Simulation summary

crystal & space group & system & method & remark & γ_surf [J/m²] \\
\hline
rhombohedral Sr₃Ge₂Te₆ & R-3c & (10-14) surface plane & r2SCAN & - & 0.28 \\
La2BiO2 & Cmce & (312) surface & r2SCAN & - & 0.72 \\
monoclinic KB₃SeO₇ & P2₁/c & (110) surface plane & r2SCAN & perhaps lowered by a distortion & 0.39 \\
hexagonal Pd₂RhCa₃Li₃ & P-62m & (11-21) surface plane & r2SCAN+rVV10 & - & 0.89 \\